Calculated properties

At the LAK level, tetragonal NaSn₅ in P4̄2₁m (at the r2SCAN equilibrium geometry) shows a product ρλ of resistivity and mean free path (constant mean free path, along a) of 21.9 ×10⁻¹⁶ Ω m², a product ρλ of resistivity and mean free path (constant mean free path, along c) of 582 ×10⁻¹⁶ Ω m² and a product ρλ of resistivity and mean free path (constant mean free path, from the conductivity's mean over directions) of 32.3 ×10⁻¹⁶ Ω m². According to TASK, Al8Mo3 in C2/m (remark: not checked against measurements; it has a gap in HSE06, so may be no metal) has a product ρλ of resistivity and mean free path (constant mean free path, xx, along a) of 449 ×10⁻¹⁶ Ω m², a product ρλ of resistivity and mean free path (constant mean free path, yy, along b) of 765 ×10⁻¹⁶ Ω m², a product ρλ of resistivity and mean free path (constant mean free path, zz) of 457 ×10⁻¹⁶ Ω m², a product ρλ of resistivity and mean free path (constant mean free path, xz) of -47.4 ×10⁻¹⁶ Ω m² and a product ρλ of resistivity and mean free path (constant mean free path, averaged over directions) of 520 ×10⁻¹⁶ Ω m². At the r2SCAN level, tetragonal Sc₂Ni₂Sn in P4/mbm (at the r2SCAN equilibrium geometry) shows a product ρλ of resistivity and mean free path (constant mean free path, along a) of 18.4 ×10⁻¹⁶ Ω m², a product ρλ of resistivity and mean free path (constant mean free path, along c) of 7.53 ×10⁻¹⁶ Ω m² and a product ρλ of resistivity and mean free path (constant mean free path, from the conductivity's mean over directions) of 12.4 ×10⁻¹⁶ Ω m². According to LAK, orthorhombic NbNiAs₂ in Pnma (r2SCAN-optimized geometry with lattice parameters b < a < c) has a product ρλ of resistivity and mean free path (constant mean free path, along a) of 23.5 ×10⁻¹⁶ Ω m², a product ρλ of resistivity and mean free path (constant mean free path, along b) of 21.4 ×10⁻¹⁶ Ω m², a product ρλ of resistivity and mean free path (constant mean free path, along c) of 30.4 ×10⁻¹⁶ Ω m² and a product ρλ of resistivity and mean free path (constant mean free path, from the conductivity's mean over directions) of 24.6 ×10⁻¹⁶ Ω m². According to HSE06, YIrSn in Pnma (r2SCAN structure, axes b < a < c) has a product ρλ of resistivity and mean free path (constant mean free path, along a) of 13.1 ×10⁻¹⁶ Ω m², a product ρλ of resistivity and mean free path (constant mean free path, along b) of 16.8 ×10⁻¹⁶ Ω m², a product ρλ of resistivity and mean free path (constant mean free path, along c) of 32.3 ×10⁻¹⁶ Ω m² and a product ρλ of resistivity and mean free path (constant mean free path, from the conductivity's mean over directions) of 18.0 ×10⁻¹⁶ Ω m². According to TASK, L12 Al₃Lu (remark: not checked against measurements) has a product ρλ of resistivity and mean free path (constant mean free path) of 13.8 ×10⁻¹⁶ Ω m². According to r2SCAN, Ti₂InC MAX phase (at the r2SCAN equilibrium geometry) has a product ρλ of resistivity and mean free path (constant mean free path, along a) of 14.5 ×10⁻¹⁶ Ω m², a product ρλ of resistivity and mean free path (constant mean free path, along c) of 77.0 ×10⁻¹⁶ Ω m² and a product ρλ of resistivity and mean free path (constant mean free path, from the conductivity's mean over directions) of 19.8 ×10⁻¹⁶ Ω m². At the r2SCAN level, YCu2Sn2 in P4/nmm (r2SCAN structure) shows a product ρλ of resistivity and mean free path (constant mean free path, along a) of 14.7 ×10⁻¹⁶ Ω m², a product ρλ of resistivity and mean free path (constant mean free path, along c) of 20.4 ×10⁻¹⁶ Ω m² and a product ρλ of resistivity and mean free path (constant mean free path, from the conductivity's mean over directions) of 16.2 ×10⁻¹⁶ Ω m².